Simulation summary

Compound & Symmetry & System & Functional & Remark & Ionization energy [eV] \\
\hline
ZnVO3 & Cmcm & (010) surface, 15.2 Å film & HSE06 & - & 7.09 \\
ZnSbI & Cmcm & sheet, 1 layer & LDA & - & 4.99 \\
UO$_{2}$F$_{2}$ & - & selenium substituting for fluorine in a sheet, substituted fraction x = 1/14 & PBEsol+U & doubtful: the result may have an error that comes from the set-up or the analysis & 7.56 \\
YbBr$_{2}$(110) & No. 58 & 9.3 Å thick layer & PBEsol & doubtful: two programs disagree under PBEsol; 4f levels left out & 7.33 \\
YCuS$_{2}$(11$\bar{2}$0) & No. 156 & 5.8 Å thick layer & vdW-DF-cx & - & 4.43 \\
CdHg$_{2}$S$_{3}$(100) & No. 36 & 18.6 Å thick layer & PBEsol & - & 5.62 \\
Cd$_{2}$SSe(100) & No. 59 & 3.9 Å thick layer & PBEsol & - & 5.31 \\
MgAg2GeS4 & I-4 & (100) surface, 11.3 Å film & PBEsol & - & 6.11 \\